Computed values

Crystal; Space group; Case; Method; Remark; Result
TaSiSb; P4/nmm; -; hybrid DFT (HSE06); -; computed band gap 0.0 eV
CsRb₂PF₆; R3, rhombohedral; -; hybrid DFT (HSE06); -; lowest optical phonon at the zone centre (negative if imaginary) 50.03 cm⁻¹
Ag₄BrCl₃; Amm2, orthorhombic; -; DFT (PBEsol); -; "density 4.659 g/cm³; mean distance to the nearest neighbour 2.536 Å; lattice constant a 4.307 Å; lattice constant b 9.933 Å; lattice constant c 10.29 Å; mean distance from Cl to its 4 nearest neighbours 2.561 Å"
LuScTa2O8; C2; -; DFT (r2SCAN); -; "lowest optical phonon at the zone centre (negative if imaginary) 107.6 cm⁻¹; mean electronic relative permittivity 4.656; long-wavelength refractive index (mean over directions) 2.158"
KHSe; I4mm, tetragonal; -; TM; -; mean electron mass 0.39 electron masses
Cu₂Al₃; I4/mmm, tetragonal; -; rMGGAC; -; density of states within about 0.2 eV of the Fermi level 0.320 states/eV per atom
Pd₄Ag₃; I4/mmm, tetragonal; -; DFT (r2SCAN); without LO-TO splitting; top optical phonon 196 cm⁻¹
Ta₄AlGe; I422, tetragonal; -; DFT (r2SCAN); -; resistivity at 300 K 53 μΩ cm
ZrAuAg₂; I4/mmm, tetragonal; -; PET-OMat-S (machine-learned potential); -; "shear modulus (Hill average) 31.95 GPa; Young's modulus (Hill average) 87.86 GPa; elastic constant C11 142.5 GPa; elastic constant C12 120.8 GPa; elastic constant C13 99.94 GPa; elastic constant C33 134.8 GPa"
Ti₂Co₂Cu; Immm, orthorhombic; lattice parameters set to Ti₂Co₂Al values; EAM (force field); "doubtful: it relaxed to a cell whose proportions differ from the given one's by over 8%; without LO-TO splitting"; top optical phonon 310 cm⁻¹
Cu2ZnSnS2Te2; Fmm2; -; DFT (PBEsol); -; bulk modulus 64 GPa
La₄CoIr₃Ge₄; I4̄2m, tetragonal; -; BEEF-vdW; doubtful: it includes the strain energy of another functional's geometry; energy of mixing from LaCoGe and LaIrGe in the P4/nmm structure 0.223 meV/atom
Si₂Ge₃; Imma, orthorhombic; -; DFT (PBEsol); -; volume 22 Å³ per atom
Li₂NaInCl₆; R3, rhombohedral; ε_biax = -2.4% in the (101̄0) plane, all other strains zero; PET-OMat-S (machine-learned potential); without LO-TO splitting; top optical phonon 284 cm⁻¹
Ba₂LuPO₆; Fm3̄m, cubic; (001)-plane biaxial strain: -0.8%; DFT (PBEsol); -; static permittivity 20
Y₃Sb₂Se; C2/m, monoclinic; -; OFR2; -; volume 27 Å³ per atom